monoclinic W3Ag in P2/m, no. 10 by PBE -> elastic Debye temperature 274.4 K
rhombohedral Li2VNbO6 in R-3, no. 148 by PBE -> elastic Debye temperature 743.8 K
trigonal NiCuAl in P3m1, no. 156 by PBEsol -> elastic Debye temperature 425.4 K
orthorhombic InGaAlSb3 in Imm2, no. 44 by PBE (remark: doubtful) -> elastic Debye temperature 227.0 K
hexagonal PtAg in P63/mmc, no. 194 by PBEsol -> elastic Debye temperature 266.8 K
normal spinel magnesium orthostannate by rigid-ion Morse (force field) -> elastic Debye temperature 476.2 K
orthorhombic ordered Hf0.25Zr0.75O2 in C222, no. 21 by PBEsol -> elastic Debye temperature 372.7 K
tetragonal NaPb in P4/mmm, no. 123 by PBEsol -> elastic Debye temperature 159.9 K
orthorhombic InAs (indium monoarsenide) in Pmmn, no. 59 by PET-OMat-S (machine-learned potential) -> elastic Debye temperature 270.2 K [expt.: InAs (F-43m): Debye temperature = 250 K]
2H-aluminum monophosphide by r2SCAN -> elastic Debye temperature 558.4 K [expt.: AlP (F-43m): Debye temperature = 687 K (300 K)]
trigonal CoNiSn2 in P-3m1, no. 164 by PBE -> elastic Debye temperature 312.0 K
monoclinic In2GaAs3 in Cm, no. 8 by PBE (remark: doubtful) -> elastic Debye temperature 252.4 K
tetragonal WTaC2 in P4/mmm, no. 123 by PBE -> elastic Debye temperature 552.6 K
wurtzite gallium monophosphide in P63mc, no. 186 by PBEsol -> elastic Debye temperature 429.7 K [expt.: GaP (zincblende, F-43m): Debye temperature = 468 K]
rhombohedral Zn2GaSc3O8 in R-3m, no. 166 by PBEsol -> elastic Debye temperature 576.2 K
cubic Ti (titanium) in Fm-3m, no. 225 by MEAM (force field) -> elastic Debye temperature 411.4 K [expt.: Ti (phase not stated): Debye temperature = 420 K (calorimetric, from low-temperature heat capacity)]
rhombohedral ordered Al0.25In0.75P0.25Sb0.75 in R3m, no. 160 by LDA -> elastic Debye temperature 237.8 K
tetragonal TiNbC2 in P4/mmm, no. 123 by PBE -> elastic Debye temperature 851.1 K
cubic NaMnF3 (sodium trifluoromanganate) in Pm-3m, no. 221 by MACE-MPA-0 (machine-learned potential) -> elastic Debye temperature 397.4 K
In2NbSbO8 in Cm by PBEsol -> elastic Debye temperature 351.9 K
trigonal GeSc4Te7 in P-3m1, no. 164 by optB88-vdW -> elastic Debye temperature 227.8 K
OsRu3As8 in C2/m by PBEsol -> elastic Debye temperature 465.4 K
SnSiGe2 in Pmm2 by PBEsol -> elastic Debye temperature 325.6 K
tetragonal ordered Ga0.5Al0.5P in P-4m2, no. 115 by r2SCAN+rVV10 -> elastic Debye temperature 494.6 K